Computed values

Ba2Mn2As2O [P63/mmc]
functional: r²SCAN+rVV10
calculated band gap: 1.13 eV

enargite (Cu₃AsS₄)
functional: r²SCAN
r2SCAN λep at a hole doping of 0.1 h⁺/atom: 0.22
logarithmic average frequency of the Eliashberg function α²F(ω) from r2SCAN with 0.1 doped holes per atom: 17.3 meV
superconducting critical temperature Tc at a hole doping of 0.1 per atom (anisotropic theory, r2SCAN): 0.0 K
r2SCAN-calculated critical temperature for superconductivity at a hole doping level of 0.1 per atom: 0.0 K